Simulation summary

At the WC level, a (001)-oriented surface of La2NiAgZn [No. 11] (13.8 Å thick) (remark: doubtful: it includes the strain energy of another functional's geometry) shows a surface energy γ of 1.0 J/m². According to r²SCAN+D3(BJ)-ATM+SOC, a (110)-oriented surface of Mg2AuAg [No. 225] (9.2 Å thick) has a surface energy γ of 1.1 J/m². At the PET-OMat-S (machine-learned potential) level, a (100)-oriented surface of TiNb3C2N2 [No. 139] (10.9 Å thick) shows a surface energy γ of 1.0 J/m². According to PET-MAD-S 1.6 (machine-learned potential), a (110)-oriented surface of Mg3Au2In [No. 26] (4.0 Å thick) has a surface energy γ of 0.8 J/m². According to hybrid DFT (HSE06), a (100)-oriented surface of TaNb2Mo5 [No. 139] (6.7 Å thick) (remark: doubtful: it includes the strain energy of another functional's geometry) has a surface energy γ of 3.2 J/m². According to DFT (LDA), a (100)-oriented surface of CaRuNiGa2 [No. 119] (8.3 Å thick) (remark: doubtful: it includes the strain energy of another functional's geometry) has a surface energy γ of 1.7 J/m². At the hybrid DFT (HSE06) level, a (110)-oriented surface of AlN [No. 136] (5.6 Å thick) shows a surface energy γ of 2.5 J/m². According to DFT (r2SCAN), a (100)-oriented surface of Hf2TiN3 [No. 11] (5.4 Å thick) has a surface energy γ of 2.7 J/m². At the DFT (PBEsol) level, the (110) surface of MgZr5Zn4 [P4/mmm] (9.4 Å film) shows a surface energy γ of 1.7 J/m². According to r²SCAN+rVV10, a (100)-oriented surface of MgPbSe2 [No. 12] (16.2 Å thick) (remark: doubtful: it includes the strain energy of another functional's geometry) has a surface energy γ of 0.8 J/m². According to GAM, a (010)-oriented surface of Cd3HgO4 [No. 31] (12.7 Å thick) (remark: doubtful: it includes the strain energy of another functional's geometry) has a surface energy γ of 0.7 J/m². At the MACE-MPA-0 (machine-learned potential) level, a (010)-oriented surface of BaBi2O6 [No. 70] (4.0 Å thick) shows a surface energy γ of 0.6 J/m². At the DFT (r2SCAN) level, the (101) surface of TiRu5Si4 [P4/mmm] (5.8 Å film) shows a surface energy γ of 2.7 J/m². At the MACE-MPA-0 (machine-learned potential) level, the (110) surface of SrMg4 [I4/m] (10.2 Å film) shows a surface energy γ of 0.6 J/m². According to DFT (LDA), a (100)-oriented surface of ScFeC2 [No. 129] (9.9 Å thick) (remark: doubtful: it includes the strain energy of another functional's geometry) has a surface energy γ of 2.5 J/m². According to vdW-DF, a (001)-oriented surface of LiInSi2O6 clinopyroxene (7.6 Å thick) (remark: doubtful: it includes the strain energy of another functional's geometry) has a surface energy γ of 1.5 J/m².